DFT results

r2SCAN+rVV10 gives benzaldehyde adsorbed on amorphous SiO2 with 4.1 OH per nm² (coverage 0.69 per nm², intact) (remark: one small patch, and a learned potential made the glass; the surface is metastable, as it has a lower form; at best metastable, as a reacted form is lower in r2SCAN+rVV10) a shortest hydrogen bond (O-H···O, from the surface's H to the acceptor) of 1.70 Å, a largest change in C-C bond length on adsorption of -0.028 Å and a largest change in C-O bond length on adsorption of 0.025 Å.